First-principles data

formula	symmetry	theory	ε2^inter(0.5 eV)	ε2^inter(0.75 eV)	ε2^inter(1 eV)	ε2^inter(1.25 eV)	ε2^inter(1.5 eV)	ε2^inter(2 eV)
Ru2Ni2La3P4	P-3m1	r²SCAN	43	26	18	16	15	13